Computed values

## hydroxyl-covered wurtzite-type ZnO(0001) bearing 5.6 bridge-bonded OH groups per square nanometer, C atom (bonded to 2 H, C and Zn) of intact adsorbed ZnEt2, coverage 0.92 per nm²
r2SCAN on r2SCAN+rVV10 geometries results
remark: the slab has an unscreened polarization field; at best metastable, as a reacted form is lower; a bond of the surface opens
Bader charge of C (ground state): -0.38 e
Bader charge of C (with the core hole, counting its charge): -1.16 e
adsorbate's gain of Bader electrons with the core hole (which overstates the charge transfer): 0.24

## clean MgO(100) slab, C atom (in a molecule with no bond to the surface; bonded to 2 H and 2 C; one of 2 alike) of intact adsorbed Ru(EtCp)2, coverage 0.71 per nm²
r2SCAN on r2SCAN+rVV10 geometries results
Bader charge of C (ground state): 0.22 e
Bader charge of C (with the core hole, counting its charge): -1.07 e
adsorbate's gain of Bader electrons with the core hole (which overstates the charge transfer): 0.07

## bare Ru(0001), C atom (bonded to O and Co) of intact adsorbed Co(CO)3(NO), coverage 0.99 per nm²
r2SCAN on r2SCAN+rVV10 geometries results
remark: partly dissociated, with a bond stretched by over 18%
Bader charge of C (ground state): 1.00 e
Bader charge of C (with the core hole, counting its charge): 0.38 e
adsorbate's gain of Bader electrons with the core hole (which overstates the charge transfer): 0.93

## pristine Ir(111), C atom (bonded to 3 H and B, and to Ir of the surface; one of 3 alike) of intact adsorbed BMe3, coverage 0.98 per nm²
r2SCAN on r2SCAN+rVV10 geometries results
remark: at best metastable, as a reacted form is lower
Bader charge of C (ground state): -0.70 e
Bader charge of C (with the core hole, counting its charge): -1.37 e
adsorbate's gain of Bader electrons with the core hole (which overstates the charge transfer): 0.58

## a-HfO2 functionalized with OH at 6.7 groups/nm², C atom (in C6H18N3Zr; bonded to 3 H and N; one of 6 alike) of the adsorbed product of the step O-H* + Zr(NMe2)4 → O-Zr(NMe2)3* + HNMe2, coverage 0.84 per nm²
r2SCAN on r2SCAN+rVV10 geometries results
remark: one small patch, and a learned potential made the glass; the product may have lower forms
Bader charge of C (ground state): 0.36 e
Bader charge of C (with the core hole, counting its charge): -0.76 e
adsorbate's gain of Bader electrons with the core hole (which overstates the charge transfer): 0.11
range of the initial-state C 1s shifts over the like atoms (highest less lowest): 0.56 eV

## bare β-Si3N4(0001), C atom (bonded to 3 H and C; C-C 1.53 Å) of intact adsorbed GaEt3, coverage 0.67 per nm²
r2SCAN on r2SCAN+rVV10 geometries results
remark: the surface is metastable, as it has a lower form; partly dissociated, with a bond stretched by over 18%; at best metastable, as a reacted form is lower
Bader charge of C (ground state): -0.01 e
Bader charge of C (with the core hole, counting its charge): -1.10 e
adsorbate's gain of Bader electrons with the core hole (which overstates the charge transfer): 0.16

## Si(100)-(2×1), with one F on each dimer atom, C atom (in C6H16NSi; bonded to 3 H and C; one of 4 alike) of reacted SiH3(NiPr2) (split into C6H16FNSi (with F from the slab, with no bond to the surface) and H (on Si)), coverage 0.85 per nm²
r2SCAN on r2SCAN+rVV10 geometries results
remark: other products may be lower
Bader charge of C (ground state): 0.05 e
Bader charge of C (with the core hole, counting its charge): -1.13 e
adsorbate's gain of Bader electrons with the core hole (which overstates the charge transfer): 0.06
range of the initial-state C 1s shifts over the like atoms (highest less lowest): 0.11 eV

## hafnium zirconium oxide (HfZrO4) [Pc, #7], substitutional C impurity at the O site neighboring a substitutional Ta impurity at the Hf site, polar orthorhombic phase, Hf and Zr in alternate (001) planes, charge -3, on the O site with 2 Hf at 2.13 to 2.25 Å and 2 Zr at 2.13 to 2.26 Å, atom: C with 1 Ta at 1.98 Å, 2 Zr at 2.14 to 2.17 Å and 1 Hf at 2.20 Å, part of the defect
r2SCAN results
Bader charge of C (ground state): -1.76 e

## dried amorphous SiO2 surface with strained, exposed Si and a free OH density of 1.4 nm⁻², C atom (bonded to 3 H and Hf, and to Si of the surface) of intact adsorbed HfCp2Me2, coverage 0.69 per nm²
r2SCAN on r2SCAN+rVV10 geometries results
remark: one small patch, and a learned potential made the glass; the surface is metastable, as it has a lower form; partly dissociated, with a bond stretched by over 18%; at best metastable, as a reacted form is lower
Bader charge of C (ground state): -0.73 e
Bader charge of C (with the core hole, counting its charge): -1.40 e
adsorbate's gain of Bader electrons with the core hole (which overstates the charge transfer): 0.16

## bare W(110), C atom (in C8H24N4Ta; bonded to 3 H and N; one of 8 alike) of the adsorbed product of the step Ta(NMe2)5 → Ta(NMe2)4* + NMe2*, coverage 0.88 per nm²
r2SCAN on r2SCAN+rVV10 geometries results
remark: the product may have lower forms
Bader charge of C (ground state): 0.28 e
Bader charge of C (with the core hole, counting its charge): -0.81 e
adsorbate's gain of Bader electrons with the core hole (which overstates the charge transfer): 0.69
range of the initial-state C 1s shifts over the like atoms (highest less lowest): 0.33 eV

## 0.25 ML O(fcc)/Pt(111)-(2×2), C atom (in C9H9O3Ru; bonded to O and Ru, and to Pt of the surface; C-O 1.17 Å, C-Ru 2.18 Å, C-surface Pt 2.02 Å) of the adsorbed product of the step Ru(dmbd)(CO)3 → C9H9O3Ru* + H* (Ru(dmbd)(CO)3 dissociates at a C-H bond of one of the diene's methyls; dmbd = 2,3-dimethylbutadiene), coverage 0.94 per nm²
r2SCAN on r2SCAN+rVV10 geometries results
remark: the program warned about the relaxation's electronic state; the product may have lower forms
Bader charge of C (ground state): 0.90 e
Bader charge of C (with the core hole, counting its charge): 0.25 e
adsorbate's gain of Bader electrons with the core hole (which overstates the charge transfer): 1.02

## pristine Ta(110), C atom (in C2H5; bonded to 2 H and C, and to 3 Ta of the surface) of reacted ZnEt2 (split into C2H5Zn (on Ta) and C2H5 (on Ta)), coverage 0.81 per nm²
r2SCAN on r2SCAN+rVV10 geometries results
remark: other products may be lower
Bader charge of C (ground state): -0.60 e
Bader charge of C (with the core hole, counting its charge): -1.27 e
adsorbate's gain of Bader electrons with the core hole (which overstates the charge transfer): 0.63

## amorphous Ta2O5 with 4.7 OH per nm², C atom (in C7H12NOZr; bonded to 3 H and N; one of 2 alike) of the adsorbed product of the step O-Zr(C5H5)(NMe2)2* + H2O → O-Zr(C5H5)(NMe2)(OH)* + HNMe2 (earlier: ZrCp(NMe2)3 binds at O-H and loses NMe2 as HNMe2), coverage 0.79 per nm²
r2SCAN on r2SCAN+rVV10 geometries results
remark: one small patch, and a learned potential made the glass; the surface is metastable, as it has a lower form; the product may have lower forms
Bader charge of C (ground state): 0.47 e
Bader charge of C (with the core hole, counting its charge): -0.72 e
adsorbate's gain of Bader electrons with the core hole (which overstates the charge transfer): 0.10

## amorphous Al2O3 with 7.2 F per nm², C atom (bonded to 2 F and C; C-F 1.30 Å, C-C 1.34 Å) of intact adsorbed hexafluorobutadiene, coverage 0.90 per nm²
r2SCAN on r2SCAN+rVV10 geometries results
remark: one small patch, and a learned potential made the glass; the surface is metastable, as it has a lower form
Bader charge of C (ground state): 1.19 e
Bader charge of C (with the core hole, counting its charge): 0.31 e
adsorbate's gain of Bader electrons with the core hole (which overstates the charge transfer): 0.07

## pristine Pd(111), C atom (in C2H5; bonded to 3 H and C; one of 2 alike) of reacted GaEt3 (split into C2H5Ga (on Pd) and 2 × C2H5 (on Pd)), coverage 0.95 per nm²
r2SCAN on r2SCAN+rVV10 geometries results
remark: other products may be lower
Bader charge of C (ground state): -0.02 e
Bader charge of C (with the core hole, counting its charge): -1.12 e
adsorbate's gain of Bader electrons with the core hole (which overstates the charge transfer): 0.62

## clean AlN(10-10) slab, C atom (bonded to 3 F and C; one of 2 alike) of intact adsorbed hexafluoroacetylacetone (enol), coverage 1.08 per nm²
r2SCAN on r2SCAN+rVV10 geometries results
remark: at best metastable, as a reacted form is lower; less sure, as electrons probably drifted into a level that the hole pulls down
Bader charge of C (with the core hole, counting its charge): 0.76 e
adsorbate's gain of Bader electrons with the core hole (which overstates the charge transfer): 0.32

## bare (010) face of beta-Ga2O3, C atom (in CH3; bonded to 3 H, and to Ga of the surface) of reacted AlMe2(OiPr) (split into C4H10AlO (on Ga and O) and CH3 (on Ga)), coverage 0.73 per nm²
r2SCAN on r2SCAN+rVV10 geometries results
remark: the surface is metastable, as it has a lower form; other products may be lower
Bader charge of C (ground state): -0.39 e
Bader charge of C (with the core hole, counting its charge): -1.22 e
adsorbate's gain of Bader electrons with the core hole (which overstates the charge transfer): 0.38